{"formula": "monoclinic HfO₂(010) slab contacted on both sides by TiN(001), with a surplus of 7.5 O atoms nm⁻²", "case": "Hf atom (bonded to 8 O at 2.08 to 2.38 Å; 3.2 Å into the monoclinic HfO2(010) from the electrode's outer plane) in a stack", "xc": "r2SCAN ΔSCF", "remark": "atoms' shifts narrowly missed their lab check; one small model of the interface; the oxide's binding energies are probably too high", "Hf 4f binding-energy shift from gaseous HfF₄ (Fermi-level reference for the solid, vacuum-level reference for the gas) [eV]": -8.46}
{"formula": "amorphous HfO2 between W(110) electrodes", "case": "Hf atom (bonded to 4 O at 2.00 to 2.04 Å and 1 W at 3.18 Å; 2.5 Å into the amorphous HfO2 from the electrode's outer plane) in a stack", "xc": "r2SCAN ΔSCF", "remark": "atoms' shifts narrowly missed their lab check; one small model of the interface; the stack has a lower, rebuilt form; a final state screened by an electron from the metal, up to 1 eV under the poorly screened one; the oxide's binding energies are probably too high", "Hf 4f binding-energy shift from gaseous HfF₄ (Fermi-level reference for the solid, vacuum-level reference for the gas) [eV]": -9.40}